According to r2SCAN, a neutral V_C center in Hf2CN [R3m] (28 atoms/cell) has a mean outward NN displacement Δr around the defect of 0.011 Å and a largest host-atom relaxation distance of 0.130 Å.

At the r2SCAN level, a neutral Bi_Cu center (4-fold site) in Cu7BiO12 [Im-3] (40 atoms/cell) shows a mean outward NN displacement Δr around the defect of 0.171 Å and a largest host-atom relaxation distance of 0.172 Å.

At the r2SCAN level, a neutral As-on-P antisite (site 3 of 4) in Al2PAs [R3m] (48-atom cell) shows a mean outward NN displacement Δr around the defect of 0.060 Å and a largest host-atom relaxation distance of 0.061 Å.

According to r2SCAN, a neutral Pt_Ga center in Pt4GaSn [P4/mmm] (24 atoms/cell) has a mean outward NN displacement Δr around the defect of 0.063 Å and a largest host-atom relaxation distance of 0.066 Å.

According to r2SCAN, a neutral V_Hf center (site 5 of 5) in Hf5ZrC3N3 [P3m1] (36 atoms/cell) has a mean outward NN displacement Δr around the defect of 0.163 Å and a largest host-atom relaxation distance of 0.169 Å.

According to r2SCAN, a neutral C_N center (site 2 of 5) in Nb6WC2N5 [P1] (28 atoms/cell) has a mean outward NN displacement Δr around the defect of -0.003 Å and a largest host-atom relaxation distance of 0.012 Å.

According to r2SCAN, a neutral V_Ir center in Ti2Ir [I4/mmm] (27 atoms/cell) has a mean outward NN displacement Δr around the defect of -0.071 Å and a largest host-atom relaxation distance of 0.072 Å.

According to PBEsol, a neutral Na_Ag center in NaAgF2 [P6_3/mmc] (32 atoms/cell) has a mean outward NN displacement Δr around the defect of -0.087 Å and a largest host-atom relaxation distance of 0.088 Å.